Crystal; Theory; Result; observed
ilmenite-type MgGeO3; HSE06 with spin-orbit coupling where it matters, at 300 K; density of states effective mass for electrons mde with the HSE06 hybrid functional 0.36 mₑ; -
tetragonal SrBi2Ta2O9; G0W0 with spin-orbit coupling; theoretical VBM–CBM gap 3.19 eV; SrBi2Ta2O9 (Cmc21): band gap 3.94 eV (photoconductivity)